According to DFT-PBE, Ta₂Mo₃B₄ (space group Pmmn) (no spin) has a density of 11.18 g/cm³, a cohesive energy of 7.28 eV/atom and a states at Fermi level of 0.42 per eV per atom. According to DFT-r2SCAN, ScCo2Si2 (space group P4/nmm) has a density of 5.44 g/cm³, an energy above competing phases of 75 meV/atom, a cohesive energy of 5.21 eV/atom and a states at Fermi level of 0.69 per eV per atom. At the vdW-DF3-opt2 level, NbSeSCl2 (space group P-1) shows a density of 4.02 g/cm³ and an energy above competing phases of 0 meV/atom. At the r2SCAN+rVV10 level, RbLiSb₂O₆ (space group R3̄) shows a density of 4.95 g/cm³, an energy above competing phases of 65 meV/atom and a cohesive energy of 4.30 eV/atom. According to DFT-r2SCAN, MgV₂H₆ (space group R3̄m) has a density of 3.70 g/cm³, an energy above competing phases of 33 meV/atom, a cohesive energy of 3.03 eV/atom and a states at Fermi level of 0.08 per eV per atom. At the r2SCAN+rVV10 level, Rb₂MnBr₆ (space group Fm3̄m) shows a density of 4.31 g/cm³, an energy above competing phases of -38 meV/atom and a cohesive energy of 2.95 eV/atom. At the r2SCAN+rVV10 level, β-tin(II) sulfide shows a density of 5.25 g/cm³, an energy above competing phases of 23 meV/atom and a cohesive energy of 3.77 eV/atom. In the lab, SnS (Pnma) shows a cohesive energy of 682 kJ/mol (heats of formation). In the lab, SnS (herzenbergite, Pnma) shows a density of 5.2 g/cm³ (from X-ray cell). According to DFT-PBE, NaCl-type scandium antimonide has a density of 5.43 g/cm³, an energy above competing phases of -168 meV/atom, a cohesive energy of 4.35 eV/atom and a states at Fermi level of 0.18 per eV per atom. Measurements on it find a cohesive energy of 774 kJ/mol (heats of formation).